[DFT-r2SCAN] Hf-doped wurtzite Al₀.₇₅Sc₀.₂₅N with Hf on 6.25% of cation sites and charge-compensating vacancies on 2.08% of cation sites, single-domain (0001) epitaxial film, +2% biaxial strain, alloy modeled by one Al₃₂Sc₁₂Hf₃N₄₈ SQS (remark: not checked against measurements): piezoelectric tensor element e31 = -0.58 C/m2, piezoelectric tensor element e15 = -0.08 C/m2, e31,f = -2.78 C/m2
[DFT-r2SCAN] vacancy-compensated Er-doped Pca2₁ HfO₂, Er on 18.8% of cation sites and vacancies on 4.69% of O sites, mechanically free, single Hf₂₆Er₆O₆₁ SQS, monodomain, long axis as 1, polarization as 3, sign of P taken from the fluorite reference (remark: not checked against measurements; the polar phase is strongly distorted): piezoelectric tensor element e31 = 0.35 C/m2, piezoelectric tensor element e32 = -0.14 C/m2, piezoelectric tensor element e15 = 0.25 C/m2, piezoelectric tensor element e24 = 0.69 C/m2
[DFT-HSE06] Ca and Ta co-doped wurtzite AlN (33.3% and 16.7% of cation sites, respectively), zero external stress, random alloy modelled by one Al₂₄Ca₁₆Ta₈N₄₈ SQS, no domain walls (remark: not checked against measurements): piezoelectric tensor element e31 = -0.33 C/m2, piezoelectric tensor element e15 = -0.27 C/m2, e31,f = -1.71 C/m2
[r²SCAN+rVV10] vacancy-compensated Al-doped Pca2₁ ZrO₂, Al on 6.25% of cation sites and vacancies on 1.56% of O sites, mechanically free, single Zr₃₀Al₂O₆₃ SQS, monodomain, long axis as 1, polarization as 3, sign of P taken from the fluorite reference (remark: not checked against measurements): piezoelectric tensor element e31 = -1.21 C/m2, piezoelectric tensor element e32 = -2.07 C/m2, piezoelectric tensor element e15 = -0.14 C/m2, piezoelectric tensor element e24 = 1.05 C/m2
[DFT-r2SCAN] vacancy-compensated Ca-doped Pca2₁ Hf₀.₅Zr₀.₅O₂, Ca on 3.12% of cation sites and vacancies on 1.56% of O sites, coherently strained (001) film, -3% biaxial, disorder represented by one Zr₁₆Hf₁₅CaO₆₃ quasirandom cell, single ferroelectric domain, 1-axis long, 3-axis parallel to the fluorite-referenced polarization (remark: not checked against measurements): piezoelectric tensor element e31 = -0.31 C/m2, piezoelectric tensor element e32 = -1.83 C/m2, piezoelectric tensor element e15 = 0.07 C/m2, piezoelectric tensor element e24 = 0.84 C/m2
[r²SCAN+rVV10] titanium-doped Hf₀.₅Zr₀.₅O₂ in the polar Pca2_1 phase, Ti on 6.25% of cation sites, coherently strained (111) film, +3% biaxial, disorder represented by one Hf₁₅Zr₁₅Ti₂O₆₄ quasirandom cell, single ferroelectric domain, 1-axis long, 3-axis parallel to the fluorite-referenced polarization (remark: not checked against measurements; linear only in small strains): piezoelectric tensor element e31 = -8.37 C/m2, piezoelectric tensor element e32 = -6.23 C/m2, piezoelectric tensor element e15 = -0.63 C/m2, piezoelectric tensor element e24 = 0.69 C/m2
[DFT-r2SCAN] polar orthorhombic (Pca21) Hf0.5Zr0.5O2, (001) film at -3% biaxial strain, one quasi-random Hf16Zr16O64 cell, single domain, axis 1 the long one and 3 along the polarization as counted from fluorite (remark: not checked against measurements): piezoelectric tensor element e31 = -0.75 C/m2, piezoelectric tensor element e32 = -1.79 C/m2, piezoelectric tensor element e15 = 0.00 C/m2, piezoelectric tensor element e24 = 0.88 C/m2
[DFT (LDA)] polar orthorhombic ZrO₂ (space group Pca2_1) with 12.5% of the cations replaced by La and 12.5% by Ta, mechanically free, single Zr₂₄La₄Ta₄O₆₄ SQS, monodomain, long axis as 1, polarization as 3, sign of P taken from the fluorite reference (remark: not checked against measurements): piezoelectric tensor element e31 = -1.77 C/m2, piezoelectric tensor element e32 = -1.62 C/m2, piezoelectric tensor element e15 = -0.13 C/m2, piezoelectric tensor element e24 = 1.12 C/m2
[DFT-PBEsol] N-doped Pca2₁ Hf₀.₅Zr₀.₅O₂ with N substituting on 6.25% of the anion sublattice and compensating O vacancies on 3.12% of O sites, mechanically free, single Hf₁₆Zr₁₆O₅₈N₄ SQS, monodomain, long axis as 1, polarization as 3, sign of P taken from the fluorite reference (remark: not checked against measurements): piezoelectric tensor element e31 = -0.21 C/m2, piezoelectric tensor element e32 = -0.98 C/m2, piezoelectric tensor element e15 = -0.03 C/m2, piezoelectric tensor element e24 = 1.00 C/m2
[DFT-r2SCAN] polar orthorhombic (Pca21) ZrO2 with Lu on 12.5% of the cation sites and compensating vacancies on 3.12% of the O sites, stress-free, one quasi-random Zr28Lu4O62 cell, single domain, axis 1 the long one and 3 along the polarization as counted from fluorite (remark: not checked against measurements): piezoelectric tensor element e31 = -0.22 C/m2, piezoelectric tensor element e32 = -1.30 C/m2, piezoelectric tensor element e15 = -0.03 C/m2, piezoelectric tensor element e24 = 0.97 C/m2
[DFT (LDA)] wurtzite AlN with Mg on 33.3% of the cation sites and V on 16.7% of the cation sites, stress-free, one quasi-random Al24Mg16V8N48 cell, single domain (remark: not checked against measurements; the gap is narrow, which makes responses unsure): piezoelectric tensor element e31 = -0.58 C/m2, piezoelectric tensor element e15 = -0.20 C/m2, e31,f = -2.59 C/m2
[DFT (LDA)] polar orthorhombic (Pca21) Hf0.5Zr0.5O2 with La on 18.8% of the cation sites and compensating vacancies on 4.69% of the O sites, stress-free, one quasi-random Hf13Zr13La6O61 cell, single domain, axis 1 the long one and 3 along the polarization as counted from fluorite (remark: not checked against measurements): piezoelectric tensor element e31 = -0.16 C/m2, piezoelectric tensor element e32 = -0.31 C/m2, piezoelectric tensor element e15 = 0.12 C/m2, piezoelectric tensor element e24 = 0.76 C/m2
[r²SCAN+rVV10] polar orthorhombic (Pca21) Hf0.5Zr0.5O2 with Ge on 6.25% of the cation sites and uncompensated vacancies on 3.12% of the O sites, stress-free, one quasi-random Hf15Zr15Ge2O62 cell, single domain, axis 1 the long one and 3 along the polarization as counted from fluorite (remark: not checked against measurements): piezoelectric tensor element e31 = -2.23 C/m2, piezoelectric tensor element e32 = -2.14 C/m2, piezoelectric tensor element e15 = -0.67 C/m2, piezoelectric tensor element e24 = 0.60 C/m2
[r²SCAN+rVV10] gadolinium- and silicon-doped Pca2_1 ZrO₂ with the two dopants on 12.5% and 6.25% of the cation sites respectively and 3.12% of the O sites vacant for charge compensation, mechanically free, single Zr₂₆Gd₄Si₂O₆₂ SQS, monodomain, long axis as 1, polarization as 3, sign of P taken from the fluorite reference (remark: not checked against measurements; the polar phase is strongly distorted): piezoelectric tensor element e31 = 1.57 C/m2, piezoelectric tensor element e32 = -0.54 C/m2, piezoelectric tensor element e15 = 0.16 C/m2, piezoelectric tensor element e24 = 0.86 C/m2
[DFT-r2SCAN] vacancy-compensated Sc-doped Pca2₁ Hf₀.₅Zr₀.₅O₂, Sc on 6.25% of cation sites and vacancies on 1.56% of O sites, coherently strained (001) film, -2% biaxial, disorder represented by one Hf₁₅Zr₁₅Sc₂O₆₃ quasirandom cell, single ferroelectric domain, 1-axis long, 3-axis parallel to the fluorite-referenced polarization (remark: not checked against measurements): piezoelectric tensor element e31 = -0.71 C/m2, piezoelectric tensor element e32 = -1.53 C/m2, piezoelectric tensor element e15 = -0.03 C/m2, piezoelectric tensor element e24 = 0.80 C/m2
[DFT (LDA)] wurtzite ZnO with Be on 25% of the cation sites, stress-free, one quasi-random Zn36Be12O48 cell, single domain (remark: not checked against measurements): piezoelectric tensor element e31 = -0.62 C/m2, piezoelectric tensor element e15 = -0.46 C/m2, e31,f = -1.14 C/m2
[r²SCAN+rVV10] aluminum- and gallium-doped Pca2_1 ZrO₂ with the two dopants on 3.12% and 3.12% of the cation sites respectively and 1.56% of the O sites vacant for charge compensation, mechanically free, single Zr₃₀AlGaO₆₃ SQS, monodomain, long axis as 1, polarization as 3, sign of P taken from the fluorite reference (remark: not checked against measurements): piezoelectric tensor element e31 = -1.51 C/m2, piezoelectric tensor element e32 = -2.12 C/m2, piezoelectric tensor element e15 = -0.23 C/m2, piezoelectric tensor element e24 = 1.06 C/m2
[DFT-PBEsol] vacancy-compensated Y-doped Pca2₁ ZrO₂ (Y on 12.5% of cation sites, vacancies on 3.12% of O sites) with the dopants filling adjacent cation planes normal to b in turn, no applied stress, Zr₂₈Y₄O₆₂ model cell, single-domain crystal, axis convention: 1 the longest axis, 3 parallel to P on the fluorite-referenced branch (remark: not checked against measurements; the polar phase is strongly distorted): piezoelectric tensor element e31 = -0.21 C/m2, piezoelectric tensor element e32 = -1.01 C/m2, piezoelectric tensor element e15 = 0.06 C/m2, piezoelectric tensor element e24 = 0.88 C/m2
[DFT-r2SCAN] polar orthorhombic (Pca21) HfO2 with Y on 12.5% of the cation sites and compensating vacancies on 3.12% of the O sites, with the dopants clustered on neighbouring sites, stress-free, Hf28Y4O62 cell, single domain, axis 1 the long one and 3 along the polarization as counted from fluorite (remark: not checked against measurements): piezoelectric tensor element e31 = 0.41 C/m2, piezoelectric tensor element e32 = -1.19 C/m2, piezoelectric tensor element e15 = 0.20 C/m2, piezoelectric tensor element e24 = 0.79 C/m2
[DFT (LDA)] wurtzite AlN with B on 16.7% of the cation sites, (0001) film at -2% biaxial strain, one quasi-random Al40B8N48 cell, single domain (remark: not checked against measurements; linear only in small strains): piezoelectric tensor element e31 = -0.70 C/m2, piezoelectric tensor element e15 = -0.44 C/m2, e31,f = -0.93 C/m2
[DFT-r2SCAN] polar orthorhombic (Pca21) HfO2 with Gd on 12.5% of the cation sites and compensating vacancies on 3.12% of the O sites, (001) film at -2% biaxial strain, one quasi-random Hf28Gd4O62 cell, single domain, axis 1 the long one and 3 along the polarization as counted from fluorite (remark: not checked against measurements): piezoelectric tensor element e31 = -0.03 C/m2, piezoelectric tensor element e32 = -1.16 C/m2, piezoelectric tensor element e15 = 0.35 C/m2, piezoelectric tensor element e24 = 0.78 C/m2
[DFT-r2SCAN] polar orthorhombic (Pca21) ZrO2 with Si on 6.25% of the cation sites, (001) film at -3% biaxial strain, one quasi-random Zr30Si2O64 cell, single domain, axis 1 the long one and 3 along the polarization as counted from fluorite (remark: not checked against measurements): piezoelectric tensor element e31 = -0.71 C/m2, piezoelectric tensor element e32 = -1.90 C/m2, piezoelectric tensor element e15 = 0.10 C/m2, piezoelectric tensor element e24 = 0.94 C/m2
[DFT (LDA)] B-doped wurtzite GaN with B on 12.5% of cation sites, zero external stress, random alloy modelled by one Ga₄₂B₆N₄₈ SQS, no domain walls (remark: not checked against measurements): piezoelectric tensor element e31 = -0.38 C/m2, piezoelectric tensor element e15 = -0.25 C/m2, e31,f = -0.52 C/m2
[DFT-PBEsol] vacancy-compensated Mg-doped Pca2₁ ZrO₂, Mg on 3.12% of cation sites and vacancies on 1.56% of O sites, coherently strained (001) film, -3% biaxial, disorder represented by one Zr₃₁MgO₆₃ quasirandom cell, single ferroelectric domain, 1-axis long, 3-axis parallel to the fluorite-referenced polarization (remark: not checked against measurements): piezoelectric tensor element e31 = -0.11 C/m2, piezoelectric tensor element e32 = -2.08 C/m2, piezoelectric tensor element e15 = 0.06 C/m2, piezoelectric tensor element e24 = 0.98 C/m2